Simulation summary

[PBEsol] NbV2MoS6 in #146: E_form = -0.94 eV/atom
[LDA] ZrNb3Si4 in #6: E_form = -0.72 eV/atom
[MACE-MPA-0 (machine-learned potential)] TaMoCo6 in #123: E_form = -0.12 eV/atom
[PBEsol] MnPt2Ni9 in P4/mmm (remark: doubtful: it includes the strain energy of another functional's geometry): E_form = -0.04 eV/atom
[PET-OMat-S (machine-learned potential)] BaCuGaH6 in #216: E_form = -0.08 eV/atom
[LAK] KCuZrS3 in #63 (remark: doubtful: it includes the strain energy of another functional's geometry): E_form = -1.53 eV/atom
[PBE] AgSn2 in #225: E_form = 0.06 eV/atom
[PET-OMat-S (machine-learned potential)] In2TaNbP4I4, two-dimensional (2D) nanosheet: E_form = -0.22 eV/atom
[PBEsol] Pb2SnNbO6 in #123: E_form = -1.73 eV/atom
[revTPSS] Y2O3 in P42/mcm (remark: doubtful: it includes the strain energy of another functional's geometry): E_form = -3.29 eV/atom; vs measured: Y2O3 (Ia-3): formation enthalpy -1907 kJ/mol (298 K)
[PW91] WTaIr2Co4 in Amm2 (remark: doubtful: it includes the strain energy of another functional's geometry): E_form = -0.27 eV/atom
[PBE+D3(BJ)] Sb2Sr2MgFe2O8 in I4/mmm: E_form = -1.76 eV/atom
[PBE] Ho5Mn3Co18B4 in P6/mmm: E_form = -0.25 eV/atom
[PET-OMat-S (machine-learned potential)] Mn2Fe2PtNi3 in #38: E_form = -0.08 eV/atom
[PET-OMat-S (machine-learned potential)] NbCoAl2 in #123: E_form = -0.31 eV/atom
[PET-OMat-S (machine-learned potential)] Mn3Co2RuGe6 in Cmmm: E_form = -0.17 eV/atom
[PET-OMat-S (machine-learned potential)] HfZrMoN3 in #164: E_form = -1.28 eV/atom
[r²SCAN+rVV10] HfZr2VO8 in #38 (remark: doubtful: it includes the strain energy of another functional's geometry): E_form = -3.49 eV/atom
[PET-OMat-S (machine-learned potential)] Hg5S4Te in #119: E_form = -0.12 eV/atom
[r²SCAN] KLaCr2O6 in P4/mmm (remark: doubtful: it includes the strain energy of another functional's geometry): E_form = -2.57 eV/atom
[PET-OMAD-S (machine-learned potential)] ZnPbPAs in P3m1: E_form = 0.07 eV/atom
[PBE] YTaAg3Ga3 in #115 (remark: doubtful: it includes the strain energy of another functional's geometry): E_form = -0.10 eV/atom
[PBE] ZrNiSi2 in P4/mmm (remark: doubtful: it includes the strain energy of another functional's geometry): E_form = -0.46 eV/atom
[MACE-MPA-0 (machine-learned potential)] ZrTaNb2N4 in #166: E_form = -1.15 eV/atom